DFT results

Task: estimate the HSE06 ΔSCF on r2SCAN+rVV10 geometries result for a surface Hf atom (bonded to 5 O and F, and to F of the adsorbate; 3.4 Å below the adsorbate-free surface's top heavy atom) beside intact adsorbed CHF3 on non-crystalline HfO$_2$ carrying 6.7 fluorine atoms per nm² of surface (coverage 0.84 per nm²) (remark: its lab check passed, but had no case like this; one small patch, and a learned potential made the glass; the surface is metastable, as it has a lower form; less sure for a transition metal in a compound).
Answer: Hf 4f7/2 relative binding energy (substrate line set to zero) 0.78 eV